crystal, method, C-N distance in the transition state (breaking bond) [Å], magnitude of the transition state's imaginary frequency (rigid slab) [cm-1], net Bader charge on the adsorbate in the transition state [e], zero-point correction to the forward barrier [eV]
decomposition of adsorbed CH₂C(C)N to adsorbed CH₂CC and adsorbed N on the silicon-terminated (10-11) face of hexagonal MoSi₂, rev-vdW-DF2, 2.12, 302, -3.17, -0.08
CH₂NH₂* fragmentation step giving CH₂* + NH₂* on an W(110) slab, rev-vdW-DF2, 2.08, 424, -0.77, -0.13
the reaction CN* → C* + N* on Mo(321), rev-vdW-DF2, 2.05, 318, -1.95, -0.05
CH₃N* → CH₃* + N* on the Si-terminated tetragonal WSi₂(112) surface, rev-vdW-DF2, 2.05, 578, -1.73, -0.13
"CH₃N(CH₂)CH₂CH₂N(CH₃)CH₃(a) → CH₃N(CH₃)CH₂CH₂NCH₃(a) + CH₂(a), NiSi(111), Ni/Si termination", rev-vdW-DF2, 2.17, 326, -1.14, -0.11
decomposition of surface-bound CN to surface-bound carbon and nitrogen atoms on aluminum/cobalt-terminated CoAl(110), rev-vdW-DF2, 1.89, 380, -2.60, -0.05
breakdown of CH₃NC already adsorbed on Al-terminated RuAl(100) into CH₃N* and adsorbed C, rev-vdW-DF2, 2.44, 103, -3.05, -0.07
"CH₃CH(CH₃)NCCH₂(a) → CH₃CH(CH₃)N(a) + CH₂C(a), NiAl(110), Al/Ni termination", rev-vdW-DF2, 1.92, 450, -1.77, -0.07